Calculated properties

Sc_Rh in Rh(110) (site depth 4.0 Å) / rev-vdW-DF2 / h_Sc above the clean-surface top atomic plane: -3.86 Å / shift of Sc from its lattice site: 0.10 Å / nearest-neighbor Sc–Rh distance: 2.69 Å / net charge on scandium (Bader partitioning): 1.44 e / largest atomic displacement in the host lattice: 0.09 Å
Sc in place of one Ru atom 4.6 Å below the Ru(10-10) surface / rev-vdW-DF2 / h_Sc above the clean-surface top atomic plane: -4.57 Å / shift of Sc from its lattice site: 0.02 Å / nearest-neighbor Sc–Ru distance: 2.70 Å / net charge on scandium (Bader partitioning): 1.34 e / largest atomic displacement in the host lattice: 0.07 Å